First-principles data

KC in Immm, (100) surface, 7.0 Å film by PBEsol => surface energy 0.3 J/m²